{"formula": "Pd3 Sc2 Y1", "sg": "No. 123", "xc": "PET-OMat-S (machine-learned potential)", "bulk modulus B [GPa]": 101}
{"formula": "Au1 In5", "sg": "No. 123", "xc": "WC", "remark": "doubtful: it includes the strain energy of another functional's geometry", "E_f [eV per atom]": -0.05}
{"formula": "C2 Ge1 P1 Ta4", "sg": "No. 187", "xc": "r2SCAN", "E_f [eV per atom]": -0.72}
{"formula": "half-Heusler TiPtGe", "sg": "F-43m", "case": "-1.5% biaxial strain in the (110) plane", "xc": "SCAN+rVV10", "strain energy [meV/atom]": 6.891, "mean in-plane stress (negative in compression) [GPa]": -4.842}